Calculated properties

| compound | space group | system | method | remark | ¹¹B isotropic HFCC [MHz] | A_dip(¹¹B) (A∥ = A_iso + 2A_dip) [MHz] | ¹¹B nuclear quadrupole coupling eQV_zz/h [MHz] | atomic spin population (Voronoi partitioning) [electrons] |
|---|---|---|---|---|---|---|---|---|
| BN | F-43m | S on N's site next to interstitial H, charge +1, spin 1/2, about Cs symmetry, nucleus: B with 3 N at 1.52 to 1.54 Å and 1 S at 1.78 Å, 2.57 Å from the atom with the most spin | DD-PBE0 on HSE06 geometries | this charge is never the stable one | 17.8 | 2.02 | 0.95 | 0.031 |